Mo_2 adsorbed on TMS-functionalized α-cristobalite SiO2(101) (2.4 O-TMS and 2.4 OH groups per nm²)
functional: r2SCAN+rVV10
remark: this method missed its lab check; reactions weren't searched for, so a lower one may exist
relative energy of the surface-bond-cleaving geometry versus the lowest-lying intact geometry: -0.33 eV

cluster of 3 Co atoms on adsorbate-free Si(100) in the p(2×2) buckled-dimer reconstruction
functional: r2SCAN+rVV10
remark: this method missed its lab check; reactions weren't searched for, so a lower one may exist
relative energy of the surface-bond-cleaving geometry versus the lowest-lying intact geometry: -1.81 eV

4-atom Ir cluster on TiN(111), with a full layer of O in the places of the next N, and H on one O in three
functional: r2SCAN+rVV10
remark: an idealized termination; this method missed its lab check; reactions weren't searched for, so a lower one may exist
relative energy of the surface-bond-cleaving geometry versus the lowest-lying intact geometry: -1.34 eV